N2O* decomposition to N2* and O* on the (0001) face of ruthenium carrying 2.5 acetylacetonate groups per square nanometer, 1.59 nm² cell, acac: acetylacetonate by optB88-vdW//rev-vdW-DF2 (remark: not checked against measurements) → surface reaction energy ΔE, each adsorbate in its own cell -2.74 eV
Rh(CH2CHCH2)2* → Rh(CH2CHCH2)(CH2CHCH)* + H* on Rh(100) by rev-vdW-DF2 (remark: this method puts whole depositions too far uphill) → surface reaction energy ΔE, each adsorbate in its own cell -0.20 eV